Calculated properties

LaIr2Ga2 intermetallic [I4/mmm, #139] was studied in MACE-MPA-0 (machine-learned potential), where its softest optical mode frequency at q = 0 (negative if unstable) equals 67.91 1/cm.
the gallium aluminum nitride GaAlN2 [R-3m, #166] (at p = 1.5 GPa) was studied in DFT (r2SCAN), where its softest optical mode frequency at q = 0 (negative if unstable) equals 194.3 1/cm.
Cd6S3Se2Te [P3m1] was studied in Stillinger-Weber (force field), where its softest optical mode frequency at q = 0 (negative if unstable) equals 35.14 1/cm.
In5GaP4Sb2 [C222] (+0.5% uniaxial strain along [010]) was studied in DFT (r2SCAN), where its softest optical mode frequency at q = 0 (negative if unstable) equals 46.70 1/cm.
BaCaZn2Ag2 intermetallic [P-3m1, #164] was studied in DFT-PBEsol, where its softest optical mode frequency at q = 0 (negative if unstable) equals 58.67 1/cm, its e-ph resistivity at 300 K (I ∥ ab) equals 24.66 μΩ cm, its phonon-limited resistivity along the c axis at 300 K equals 88.75 μΩ cm, its electron-phonon coupling parameter equals 0.535 and its electron mean free path (EMFP) at 300 K equals 4.900 nm.
the yttrium indium fluoride YInF4 [C2/c, #15] was studied in PET-MAD-S 1.6 (machine-learned potential), where its softest optical mode frequency at q = 0 (negative if unstable) equals 34.57 1/cm.
the calcium zirconium manganese oxide Ca2ZrMnO6 [Fm-3m, #225] was studied in DFT-PBEsol (remark: not the ground state), where its softest optical mode frequency at q = 0 (negative if unstable) equals -206.8 1/cm.
Ba2Rh2Zn intermetallic [R-3m, #166] was studied in PET-OMat-S (machine-learned potential), where its softest optical mode frequency at q = 0 (negative if unstable) equals 24.74 1/cm.
the indium aluminum nitride InAl2N3 [P3m1, #156] was studied in DFT-PBEsol, where its softest optical mode frequency at q = 0 (negative if unstable) equals 60.22 1/cm.
Zn5S4Se [I-4, #82] was studied in Stillinger-Weber (force field), where its softest optical mode frequency at q = 0 (negative if unstable) equals 116.6 1/cm.
B1 ZrN ([001]–[110] shear strain: +2.25%) was studied in HISS, where its softest optical mode frequency at q = 0 (negative if unstable) equals 518.9 1/cm.
Pb2ZnSeTe2 [I-4m2] was studied in DFT (r2SCAN), where its softest optical mode frequency at q = 0 (negative if unstable) equals -33.93 1/cm.